Calculated properties

Calculations on C_i in orthorhombic YF3 with DD-RSH-CAM (remark: this charge state isn't settled) yield a d_NN(C–F) at q = +4 of 1.27 angstrom, a d_NN(C–F) at q = +2 of 1.37 angstrom, a d_NN(C–F) at q = -1 of 1.46 angstrom and a d_NN(C–Y) at q = -4 of 2.21 angstrom.